Computed values

Task: estimate the HSE06 result for Ba₈Mg₄AsO₁₁ (C2).
Answer: calculated E_LUMO − E_HOMO 0.000 eV

Q: What does HSE06 give for Au on the Mo site in alpha-molybdenum(VI) oxide (Pnma) (25% Au) (remark: doubtful: the moment doesn't fit the electron count, so bands are partly filled on this k-mesh)?
A: The calculated E_LUMO − E_HOMO is 0.000 eV, the net spin magnetic moment per cell is 1.5 μB and the highest spin moment of any atom is 0.858 μB.

Task: estimate the HLE17 result for Pd on the Mg site in pyrite-type magnesium peroxide (1 in 16).
Answer: calculated E_LUMO − E_HOMO 1.750 eV

Task: estimate the DD-RSH-CAM result for Ru substituting for Zr in ZrGeO4 (C2/c) (1 in 4).
Answer: calculated E_LUMO − E_HOMO 3.683 eV, net spin magnetic moment per cell 2 μB and highest spin moment of any atom 1.790 μB

Task: estimate the PBEsol result for a neutral Rb interstitial in Rb2MnI6 (Fm-3m) (36-atom cell).
Answer: calculated E_LUMO − E_HOMO 0.000 eV

Q: What does HSE06 give for a neutral Ga vacancy (site 2 of 2) in InGa6N7 (R3) (28-atom cell)?
A: The calculated E_LUMO − E_HOMO is 1.045 eV, the net spin magnetic moment per cell is 3 μB and the highest spin moment of any atom is 0.554 μB.

Task: estimate the optPBE-vdW result for Ca₂AgZn₂P₃ (P6₃/mmc).
Answer: calculated E_LUMO − E_HOMO 0.000 eV

Task: estimate the r2SCAN result for O on the F site in CuRhF₆ (P3̄1c) (2.78% O).
Answer: calculated E_LUMO − E_HOMO 0.233 eV

Task: estimate the PBE0-1/3 result for a neutral F vacancy (site 2 of 3) in cesium tin fluoride (Pnma) (40-atom cell).
Answer: calculated E_LUMO − E_HOMO 2.942 eV, net spin magnetic moment per cell 1 μB and highest spin moment of any atom 0.104 μB

Q: What does WC give for P on the S site (site 2 of 3) in Cd₃Zn₄S₃Te₄ (R3m) (1 in 9)?
A: The calculated E_LUMO − E_HOMO is 0.000 eV.

Task: estimate the HLE17 result for Mn on the Sc site in thortveitite (scandium disilicate) (C2/m) (1 in 6).
Answer: calculated E_LUMO − E_HOMO 0.967 eV

Q: What does mBEEF give for Zn₂V₃O₈ (C2/m)?
A: The calculated E_LUMO − E_HOMO is 0.000 eV.